First-principles data

Compound	Space group	Case	Theory	Remark	Result	measured
cubic Laves phase Co2Nb	-	+2% uniaxial strain along [111]	HSE06	-	theoretical band gap 0.00 eV	unstrained Co2Nb (MgCu2 type, Fd-3m): band gap = 0 eV (a metal, no gap)
Ba2FeAgO6	Fm-3m	-	r2SCAN	not the ground state	DOS within ~0.2 eV of EF 0.498 states/eV per atom; spin polarization P close to the Fermi level -51.88 %; shear modulus (VRH average) 62.50 GPa; Young's modulus E in the Hill approximation 160.0 GPa; maximum local spin moment 2.621 μB; Hill-averaged Poisson ratio 0.280	-